DFT results

harmonic transition-state theory on optB88-vdW//rev-vdW-DF2 predicts that HCOOH(ads) → CHOH(ads) + O(ads) on Ru(0001) at a F precoverage of 11.8 nm⁻² (slab area 1.02 × 10⁻¹⁴ cm² per cell) (remark: the same calculation in rev-vdW-DF2 missed its lab check on clean surfaces' barriers) has a log10 of the forward rate constant in s⁻¹ (200 °C) of -6.8, a log10 of the forward rate constant in s⁻¹ (300 °C) of -3.6, a log10 of the forward rate constant in s⁻¹ (400 °C) of -1.3, a log10 of the backward rate constant in s⁻¹ (300 °C, per site at unit coverages) of 8.5 and a log10 of the reaction probability per collision from the gas (300 °C, if the layer doesn't block it) of -8.8.
harmonic transition-state theory on RPBE//rev-vdW-DF2 predicts that the reaction Rh(C2H4)2(acac)* → Rh(C2H4)2* + acac* on Rh(111) precovered with 10.2 Si per nm² (1.57 nm² cell, acac: acetylacetonate) (remark: the surface itself rearranges; a bond is so stretched that an adsorbate may be little more than its pieces; an adsorbed state may be short-lived; the saddle has no imaginary mode on a rigid slab; may be too fast, as any rise to the separated fragments isn't counted) has a log10 of the forward rate constant in s⁻¹ (200 °C) of 13.0, a log10 of the forward rate constant in s⁻¹ (300 °C) of 13.1 and a log10 of the forward rate constant in s⁻¹ (400 °C) of 13.1.